Simulation summary

## GaInO4Zn [P2/m], nitrogen–aluminum defect pair (NO–AlZn), Ga and Zn ordered in rows, charge +1, spin 1/2, on the O site with 2 Ga and 2 Zn at a mean 2.03 Å, about Cs symmetry, nucleus: O with 2 Ga at 1.89 to 2.17 Å and 2 Zn at 1.96 to 1.99 Å, 2.81 Å from the atom with the most spin, mean of 2 alike
HSE results
smallest-magnitude principal value of the ¹⁷O hyperfine tensor: -5.66 MHz
principal component of A(¹⁷O) with the second-largest magnitude: -5.87 MHz
oxygen-17 hyperfine interaction tensor eigenvalue farthest from zero: -21.4 MHz
core spin-polarisation contribution to A_iso(¹⁷O): 3.96 MHz

## a-Si3N4 with 4.3 NH2/nm² and 4.3 NH/nm², reaction [C11H19O2]* + MoO2Cl2 → Cl* + [C11H19O2]MoO2Cl at a full inhibitor layer of 2,2,6,6-tetramethyl-3,5-heptanedione (enol) (bound by Hthd + NH2* → C11H19O2* + NH3; 1.7 per nm²), less one molecule per cell,, 1.16 nm² cell
r2SCAN+rVV10 results
remark: one patch of a glass that a learned potential made; the reference layer relaxed to a lower form; the slab has a lower form
qB(reacting Si, TS) from Bader charge analysis: 3.11 e
qB(reacting O, TS) from Bader charge analysis: -1.32 e
qB(reacting Mo, TS) from Bader charge analysis: 2.56 e
qB(reacting Cl, TS) from Bader charge analysis: -0.70 e

## gaseous BCl(OH2)⁻, doublet, anion of: aquachloroboron
ωB97X-D3(BJ) results
remark: the ion is at best metastable
B–Cl separation: 1.855 Å
B–O separation: 3.107 Å
bond angle ∠(Cl–B–O): 142 degrees

## wurtzite GaN with Li on 8.33% of the cation sites and P on 8.33% of the cation sites, stress-free, one quasi-random Ga40Li4P4N48 cell, single domain
r2SCAN+rVV10 results
remark: this method missed its lab check
d31: -1.5 pm/V
d15: -3.1 pm/V

## bare ruthenium(0001), tetrakis(dimethylamido)titanium adsorbed on a full inhibitor layer of acetic acid (bound by AcOH → C2H3O2* + ½ H2; 7.6 per nm²), less one molecule per cell,, 1.57 nm² cell, gas at 10 Pa
transition-state theory on optB88-vdW//r2SCAN+rVV10 results
remark: not checked against measurements; with estimated vibrations
log10(θ) at adsorption-desorption equilibrium for the intact molecule, 250 °C, reactions ignored: -8.5

## gas-phase reaction S(OEt)2 → S(OH)(OEt) + C2H4
CCSD(T)//ωB97M-V results
remark: not checked against measurements
one-step enthalpy of the transition state relative to the reactants at 298 K: 241.0 kJ mol⁻¹

## Ca3Zr2O7 (Ruddlesden-Popper), (001) film at +2% biaxial strain, space group Cmc21
r2SCAN+rVV10 results
remark: not checked against measurements
ΔE_strain relative to the unstrained structure: 135.8 meV per formula unit
mean in-plane stress σ∥ (tension positive): 5.2 GPa

## monoclinic ZrO2 [P21/c], Si on Zr's site next to interstitial H, charge +1, C1 symmetry, local vibrational mode: the 3rd highest of 6, mainly a stretch of O-Si
HSE06 at r2SCAN's lattice results
remark: its lab check passed, but had no case like this
harmonic frequency: 953 cm-1

## gas-phase reaction Ti(NHEt)(NMe2)3 → TiH(NMe2)3 + HN=CHMe
r2SCAN-D4//PBE0-D3(BJ) results
remark: not checked against measurements; the saddle lies below the separated products
one-step enthalpy of the transition state relative to the reactants at 298 K: 179.0 kJ mol⁻¹

## In-Ga-Zn oxide (amorphous, 1:3:6 metal atomic ratio), O atom (bonded to 1 Ga and 2 Zn at 1.79 to 1.95 Å), defect-free, quenched sample 2
r²SCAN results
remark: such values missed their lab check; a learned potential made the glass; the sign means little, as η is near 1
electric quadrupole coupling constant C_Q of the O-17 nucleus: 4.11 MHz
EFG asymmetry parameter η: 0.97

## gaseous BH, name: boron monohydride
CCSD(T)//ωB97X-D3(BJ) results
remark: not checked against measurements; more diffuse functions might bind the anion more
adiabatic electron affinity (EA_a): 0.10 eV
anion vertical electron detachment energy (VEDE): 0.09 eV

## the gas-phase reaction Mo(CO)5(PF3) → Mo(CO)5 + PF3
a collision-limit estimate on CCSD(T)//PBE0-D3(BJ) results
remark: not checked against measurements
upper bound on log10(k∞/s⁻¹) at 200 °C: 0.0
upper bound on log10(k∞/s⁻¹) at 300 °C: 3.2
upper bound on log10(k∞/s⁻¹) at 400 °C: 5.3

## reaction Zn(iPr-amd)(C2H5)* → Zn(C2H5)* + iPr-amd* on Co(0001), iPr-amd: N,N'-diisopropylacetamidinate
RPBE//rev-vdW-DF2 results
apparent activation barrier, referenced to the gas-phase reactant: 0.85 eV

## Cu(111) + 9.1 I/nm² (adsorbed on the bare surface), 0.66 nm² cell
r2SCAN+rVV10 results
remark: a rebuilt layer, which a real surface needn't reach
mean net Bader charge before modification, lifted surface Cu atoms bonded to 3 added I atoms: -0.03 e
mean Bader charge after the modification, lifted surface Cu bonded to 3 I of the added atoms: 0.42 e

## gas-phase reaction NbF5 + SiH4 → NbHF4 + SiH3F
CCSD(T)//PBE0-D3(BJ) results
remark: not checked against measurements
molar enthalpy of reaction, Δ_rH_m, at 298 K: 34.5 kJ mol⁻¹

## amorphous In-Ga-Zn oxide (In:Ga:Zn = 2:2:1), In atom (bonded to 6 O at 2.10 to 2.50 Å), defect-free, quenched sample 3
LAK on r2SCAN geometries results
remark: such values missed their lab check, which had only other elements; a learned potential made the glass
¹¹⁵In nuclear quadrupole coupling constant (C_Q): -252 MHz

## individual Zn atom on a free-standing 1H-WS2 membrane with a hole of one W atom and the six S atoms bonded to it
RPBE on r2SCAN+rVV10 geometries results
remark: the same calculation in r2SCAN+rVV10 missed its lab check; the empty opening is metastable
binding strength at the deepest site, measured from the isolated atom (positive if bound): 3.41 eV
energy at the global minimum site vs. adatom on the pristine sheet: -3.54 eV

## Si2=N• dangling bond near the Si3N4/polar Al0.25Ga0.75N interfaces, 5.5 Å into the amorphous Si3N4 from interface 1, the metal face, (0001), of Al0.25Ga0.75N against Si3N4, total charge 0, reaction: N• + H2 → N-H + H
r2SCAN + transition-state theory with a kT/h prefactor results
remark: one path at one site in one model; the released atom ends up bonded, not free; not checked against measurements
log10(k_reverse [s⁻¹]) at 125 °C, incl. ZPE: 0.1
log10(k_reverse [s⁻¹]) at 400 °C, incl. ZPE: 5.6

## Ga vacancy with extra H near the interface of a-HfO2 deposited on a-InGa3Zn2O8, 3.0 Å into the amorphous InGa3Zn2O8 from interface 1
TASK results
remark: one site in one model; shallow levels aren't counted; the passivant doesn't stay bonded at the defect; includes a wider rearrangement of the stack; its depth differs with its charge
stable charge state q at EF = EV (amorphous InGa3Zn2O8): 1 e
q at EF = E_CBM of amorphous InGa3Zn2O8: -2 e

## elementary step Al(CH3)3* + TiBr4* → Al(CH3)3Br* + TiBr3* on the Al-terminated (110) surface of γ-TiAl
rev-vdW-DF2 results
remark: this method missed its lab check; the path may rise further; a much lower path may exist; only an estimate, as no saddle converged
activation energy relative to the separately adsorbed reactants: 2.60 eV

## gaseous BH(OMe)2, name: dimethoxyborane
binary-encounter-Bethe (BEB) theory on Hartree-Fock orbitals with an ωB97M-V threshold results
remark: not checked against measurements
Maxwellian-averaged ionization rate coefficient at an electron temperature of 2 eV: 1e-16 m³/s
Maxwellian-averaged ionization rate coefficient at an electron temperature of 3 eV: 1.1e-15 m³/s
Maxwellian-averaged ionization rate coefficient at an electron temperature of 5 eV: 8.9e-15 m³/s
Maxwellian-averaged ionization rate coefficient at an electron temperature of 10 eV: 5.7e-14 m³/s

## amorphous In-Ga oxide (In:Ga = 1:2), Ga atom (neighbours O at 1.79, 1.83 and 1.88 Å; nearest metal Ga at 2.85 Å; 1.74 Å from the defect) at an O vacancy (charge +1; the missing O was bonded to 2 Ga; nearest metals Ga at 1.7 Å, Ga at 1.9 Å, Ga at 2.6 Å, In at 3.3 Å and In at 3.6 Å)
LAK on r2SCAN geometries results
remark: a learned potential made the glass; this form is never the stable one in HSE06
s-projected atomic spin population (PAW sphere): 0.036 electrons
spin-up minus spin-down p occupancy of the atom's PAW sphere: 0.070 electrons
d-orbital spin population in the atom's PAW sphere: 0.016 electrons

## NO on a Si(100)-(2×1) slab whose dimer atoms each carry one H, coverage 0.85 per nm², reacted: its N on 2 Si, inserted into a surface bond, and in the surface 1 Si-Si bond opened
HSE06-D3//r2SCAN+rVV10 results
remark: not checked against measurements; other products may be lower
adsorption energy of the reacted state relative to the gas-phase molecule (negative if exothermic): -1.26 eV

## gas-phase EI fragmentation SnH3F + e⁻ → [SnH2F]⁺ + H + 2e⁻
r2SCAN-D4//ωB97X-D3(BJ) results
remark: not checked against measurements
thermodynamic threshold energy at 0 K: 11.22 eV